Simulation summary

[r2SCAN with HSE06 band edges] ordered Sc0.125Ga0.875N (Cm), vanadium replacing Sc (remark: further charges may be stable): N_unpaired (q = +2) = 0.00, N_unpaired (q = +1) = 1, N_unpaired (q = 0) = 2